Compound  Symmetry  Case  Functional  Remark  Result
I-covered Ru(0001) surface (atomic I adlayer)  -  1.02 nm² cell  rev-vdW-DF2  -  work function (3.9 per nm²) 4.36 eV; mean Bader charge per adsorbate (3.9 per nm²) -0.17 e; work function (4.9 per nm²) 4.36 eV; mean Bader charge per adsorbate (4.9 per nm²) -0.18 e; work function (5.9 per nm²) 4.43 eV; mean Bader charge per adsorbate (5.9 per nm²) -0.18 e
Al  Fm-3m, #225  isolated 1.83 nm thick (110) slab, 13 atomic layers  RPBE on rescaled r2SCAN geometries  this method missed its lab check on elements' work functions  work function 4.02 eV
cobalt silicide (CoSi)  P2_13, #198  isolated 1.1 nm thick (100) slab, 20 atomic layers, both faces Co/Si-terminated and cut 0.87 Å above the next Co/Si layer, with 5.2 H atoms/nm² adsorbed in an ordered layer on the top face  r2SCAN  this method missed its lab check on elements' work functions; magnetic here, unlike the bulk, perhaps spuriously  work function (mean of the top and bottom faces) 4.48 eV
adsorbed AlCl on the (211) surface of rhodium  -  1.07 nm² cell  rev-vdW-DF2  at best metastable in rev-vdW-DF2  work function (5.6 per nm²) 5.58 eV; mean Bader charge per adsorbate (5.6 per nm²) 1.15 e; work function (14.1 per nm²) 5.52 eV; mean Bader charge per adsorbate (14.1 per nm²) 1.15 e
overlayer of AlCl on Al-terminated Al3Ta(110)  -  1.4 nm² cell  rev-vdW-DF2  -  work function (10.0 per nm²) 5.42 eV; mean Bader charge per adsorbate (10.0 per nm²) -0.09 e; work function (12.9 per nm²) 5.75 eV; mean Bader charge per adsorbate (12.9 per nm²) -0.04 e
N adlayer on the Si-terminated Mo5Si3(110) surface  -  1.01 nm² cell  rev-vdW-DF2  -  work function (1.0 per nm²) 4.98 eV; mean Bader charge per adsorbate (1.0 per nm²) -1.52 e
intermetallic NiAl  Pm-3m, #221  isolated 1.07 nm thick (111) slab, 13 atomic layers, both faces Al-terminated, with 7.1 F atoms/nm² adsorbed in an ordered layer on the top face  RPBE on rescaled r2SCAN geometries  this method missed its lab check on elements' work functions  work function (mean of the top and bottom faces) 5.82 eV
overlayer of CN on Si-terminated NiSi2(111)  -  1.15 nm² cell  rev-vdW-DF2  the surface itself rearranges; at best metastable in rev-vdW-DF2; lies above a mixture of thinner and denser layers in rev-vdW-DF2; may be far too high, as forms that rebuild the surface were set aside  work function (13.0 per nm²) 7.97 eV; mean Bader charge per adsorbate (13.0 per nm²) -1.42 e; work function (13.9 per nm²) 8.33 eV; mean Bader charge per adsorbate (13.9 per nm²) -1.38 e
layer of iodine atoms adsorbed on the silicon-terminated (021) face of ZrSi2 (indexed with c < a < b)  -  0.92 nm² cell  rev-vdW-DF2  -  work function (1.1 per nm²) 4.74 eV; mean Bader charge per adsorbate (1.1 per nm²) -0.44 e; work function (2.2 per nm²) 4.54 eV; mean Bader charge per adsorbate (2.2 per nm²) -0.44 e; work function (3.3 per nm²) 4.34 eV; mean Bader charge per adsorbate (3.3 per nm²) -0.43 e
cyclopentadienyl adsorbates on the Co/Si-terminated CoSi2(110) surface  -  1.21 nm² cell  rev-vdW-DF2  -  work function (0.8 per nm²) 4.42 eV; mean Bader charge per adsorbate (0.8 per nm²) -1.99 e; work function (1.6 per nm²) 3.88 eV; mean Bader charge per adsorbate (1.6 per nm²) -1.64 e; work function (2.5 per nm²) 3.47 eV; mean Bader charge per adsorbate (2.5 per nm²) -1.76 e
niobium arsenide (NbAs)  I4_1md, #109  isolated 0.69 nm thick (100) slab, 4 atomic layers  PBEsol on rescaled r2SCAN geometries  this method missed its lab check on elements' work functions  work function 4.60 eV
CN* adlayer on HfSi(210) (Si termination, b < c < a)  -  1.07 nm² cell  rev-vdW-DF2  at best metastable in rev-vdW-DF2  work function (7.5 per nm²) 6.68 eV; mean Bader charge per adsorbate (7.5 per nm²) -0.94 e
adsorbed AlF on the (110) surface of molybdenum  -  1.12 nm² cell  rev-vdW-DF2  lies above a mixture of thinner and denser layers in rev-vdW-DF2  work function (11.6 per nm²) 5.23 eV; mean Bader charge per adsorbate (11.6 per nm²) 0.40 e; work function (12.5 per nm²) 5.50 eV; mean Bader charge per adsorbate (12.5 per nm²) 0.44 e
pseudomorphic Ag overlayer on Os(0001)  -  3 monolayers  r2SCAN+rVV10  -  work function 4.73 eV; shortest distance from the first layer to substrate Os 2.90 Å; Bader charge per atom of the first layer 0.01 e; magnitude of the top layer's Hirshfeld spin moment per atom 0.00 μB; top layer's d-band centre relative to the Fermi level -4.57 eV
pseudomorphic V overlayer on Mo(110)  -  2 monolayers  r2SCAN+rVV10  -  work function 3.76 eV; shortest distance from the first layer to substrate Mo 2.64 Å; Bader charge per atom of the first layer 0.32 e; magnitude of the top layer's Hirshfeld spin moment per atom 1.86 μB; top layer's d-band centre relative to the Fermi level 0.67 eV
initially bare Cu(111), after adsorbing 13.7 N per nm²  -  0.66 nm² cell  r2SCAN+rVV10  a rebuilt layer, which a real surface needn't reach; this method missed its lab check on level shifts  work function 5.05 eV; change in work function from the unmodified surface 0.10 eV
an adlayer of TaCp on N-terminated ε-TaN(10-11)  -  1.12 nm² cell  rev-vdW-DF2  -  work function (3.6 per nm²) 3.76 eV; mean Bader charge per adsorbate (3.6 per nm²) 0.65 e; work function (4.5 per nm²) 3.37 eV; mean Bader charge per adsorbate (4.5 per nm²) 0.31 e
an adlayer of CO on Mo/Si-terminated tetragonal MoSi2(110)  -  1.25 nm² cell  rev-vdW-DF2  a forced packing, past saturation  work function (12.0 per nm²) 5.60 eV; mean Bader charge per adsorbate (12.0 per nm²) -0.40 e; work function (13.6 per nm²) 5.62 eV; mean Bader charge per adsorbate (13.6 per nm²) -0.41 e; work function (16.8 per nm²) 5.77 eV; mean Bader charge per adsorbate (16.8 per nm²) -0.43 e
pseudomorphic Zr overlayer on W(100)  -  2 monolayers  r2SCAN+rVV10  the slab's magnetism may be an artefact  work function 4.10 eV; shortest distance from the first layer to substrate W 2.91 Å; Bader charge per atom of the first layer 0.90 e; magnitude of the top layer's Hirshfeld spin moment per atom 0.61 μB; top layer's d-band centre relative to the Fermi level 1.57 eV
NH2/γ-TiAl(110) (Al-terminated)  -  1.37 nm² cell  rev-vdW-DF2  -  work function (10.2 per nm²) 2.22 eV; mean Bader charge per adsorbate (10.2 per nm²) -0.92 e
pseudomorphic Ru overlayer on Co(0001)  -  2 monolayers  r2SCAN+rVV10  the program warned about an electronic state  work function 5.31 eV; shortest distance from the first layer to substrate Co 2.59 Å; Bader charge per atom of the first layer -0.03 e; magnitude of the top layer's Hirshfeld spin moment per atom 0.09 μB; top layer's d-band centre relative to the Fermi level -1.99 eV
single V atom on freestanding pristine graphene  -  where it lands, in a periodic sheet of 72 atoms  r2SCAN+rVV10  -  work function (on the atom's side) 3.81 eV
overlayer of CO on Si-terminated Mo3Si(110)  -  1.35 nm² cell  rev-vdW-DF2  -  work function (11.8 per nm²) 5.75 eV; mean Bader charge per adsorbate (11.8 per nm²) -0.60 e
pseudomorphic Zn overlayer on Pd(100)  -  2 monolayers  r2SCAN+rVV10  the slab's magnetism may be an artefact  work function 4.23 eV; shortest distance from the first layer to substrate Pd 2.57 Å; Bader charge per atom of the first layer 0.30 e; magnitude of the top layer's Hirshfeld spin moment per atom 0.00 μB